9R-ZnS (R3m): theory against experiment

Lattice constant c: calculated: r²SCAN 28.07 Å; PBEsol 27.91 Å; LDA 27.6 Å; HSE06 28.23 Å; PBE 28.32 Å | measured: 28.08 Å (9R, hexagonal axes)
Density: calculated: PBEsol 4.204 g/cm³; r²SCAN 4.132 g/cm³; PBE 4.019 g/cm³; LDA 4.334 g/cm³; HSE06 4.05 g/cm³ | measured: 4.13 g/cm³ (matraite (3R), calculated from cell for pure ZnS, X-ray)
Lattice constant a: calculated: r²SCAN 3.808 Å; PBEsol 3.786 Å; LDA 3.741 Å; PBE 3.843 Å; HSE06 3.835 Å | measured: 3.82 Å (9R, hexagonal axes)